| Compound | Symmetry | Theory | Atomic volume [Å3/atom] |
|---|---|---|---|
| orthorhombic Au₄HfScSi₂ | Amm2 | GGA-PBEsol | 17.1 |